{"formula": "PbSiGe6C2", "sg": "Pmm2", "case": "(2,2) superlattice", "xc": "r²SCAN", "calculated band-gap energy [eV]": 0.0}